Simulation summary

optB86b-vdW gives CaZn2Si (space group R-3m) a density of states within about 0.2 eV of the Fermi level of 0.454 states/eV per atom and a mean Fermi velocity of 6.358 10⁵ m/s.
r2SCAN+D3(BJ) gives Hf1 Se2 Te2 Ti1 (space group #156) a density of states within about 0.2 eV of the Fermi level of 0.277 states/eV per atom.
rev-vdW-DF2 gives Bi1 Ca2 Sb2 (space group #71) (under biaxial strain of +2.4% in the (100) plane) a density of states within about 0.2 eV of the Fermi level of 0.464 states/eV per atom, an energy relative to the unstrained cell of 6.693 meV/atom and a mean in-plane stress, positive in tension of 1.328 GPa.
LDA (VWN) predicts that rock salt TaC (space group #225) has a density of states within about 0.2 eV of the Fermi level of 0.317 states/eV per atom and a mean Fermi velocity of 9.400 10⁵ m/s.